DFT results

manganochromite (MnCr2O4) by r2SCAN+U => largest atomic moment 4.02 μB, magnetisation 0.15 T, lead of parallel spins over the best other order -25.4 meV per magnetic atom [observed: saturation moment per atom 0.171 μB (spinel, 4 K)]
orthorhombic CmPt (Cmcm, no. 63) by r²SCAN => largest atomic moment 6.80 μB, magnetisation 0.00 T, size of the spin polarisation at Fermi level 0.0 %, lead of parallel spins over the best other order -10 meV per magnetic atom
orthorhombic strontium nickel nitride (SrNiN) (Cmcm, no. 63) by r2SCAN+rVV10 => largest atomic moment 0.47 μB, magnetisation 0.00 T, size of the spin polarisation at Fermi level 0.0 %, lead of parallel spins over the best other order -22 meV per magnetic atom
monoclinic cobalt beryllium nitride (CoBe4N) (C2/m, no. 12) by r²SCAN => largest atomic moment 0.55 μB, magnetisation 0.00 T, size of the spin polarisation at Fermi level 0.0 %, lead of parallel spins over the best other order -10 meV per magnetic atom
trigonal cesium chromium vanadium chloride (CsCrVCl6) (P3m1, no. 156) by r2SCAN+U+rVV10 => largest atomic moment 2.66 μB, magnetisation 0.00 T, lead of parallel spins over the best other order -83 meV per magnetic atom
monoclinic CrSbTe (P21/c, no. 14) by r2SCAN+rVV10 (remark: the magnetic order is undecided) => largest atomic moment 3.08 μB, magnetisation 0.47 T, size of the spin polarisation at Fermi level 82 %, lead of parallel spins over the best other order 2.4 meV per magnetic atom
cubic intermetallic NbCo (Pm-3m, no. 221) by r²SCAN => largest atomic moment 1.71 μB, magnetisation 0.74 T, size of the spin polarisation at Fermi level 25 %, lead of parallel spins over the best other order 43 meV per magnetic atom
VCl2 (Pnnm) by r2SCAN+rVV10 => largest atomic moment 2.43 μB, magnetisation 0.00 T, lead of parallel spins over the best other order -12.7 meV per magnetic atom